Simulation summary

formula  case  theory  remark  segregation energy at the most stable site, relative to an interstitial site in bulk Mo (negative = favorable segregation) [eV]
B at the Σ13 (510)[001] STGB in bcc Mo  one solute per 0.76 nm² of boundary area  DFT (PBEsol)  the same calculation in r2SCAN missed its lab check  -3.95